Simulation summary

crystal; space group; system; functional; remark; result
tetragonal Al₂BAs₃; No. 119; point defect V_{B}⁰, 30-atom cell, from the pure elements; SevenNet-l3i5 (machine-learned potential); -; formation energy 0.05 eV
cubic Ba₃AlO; No. 221; -; r2SCAN+rVV10; -; formation energy -1.24 eV per atom
rhombohedral Mn₃Fe₃Ni; No. 160; point defect Ru_{Fe} (next to 6 Fe, 5 Mn and 3 Ni), 1 in 12; PBEsol; doubtful; "lattice constant a 3.972 Å; lattice constant c 16.99 Å; mean distance from the doped site to its 14 nearest neighbours 2.615 Å; change in volume per atom 1.356 %"
monoclinic Nb₄Pd₃PtGe₄; No. 6; -; HSEsol; -; calculated band gap 0.00 eV
InAsS3; Immm; -; HSE06; -; volume 27.6 Å³ per atom
orthorhombic BaPtNiAl₅; No. 44; -; r2SCAN; -; formation energy -0.67 eV per atom
TaRe3S4Te4; R3m; As substituting for Te (next to 3 Re), 1 in 16; PBEsol; -; density of states within about 0.4 eV of the Fermi level 0.413 states/eV per atom
WTi₂O₆; -; film with its surfaces parallel to the (10-10) planes, about 13 Å thick (on the ordered crystal's own axes), with Mo for the outermost Ti; PBEsol; -; "density of states within about 0.2 eV of the Fermi level 0.560 states/eV per atom; spin polarisation near the Fermi level 4.40 %; largest spin moment on one atom 0.086 μB"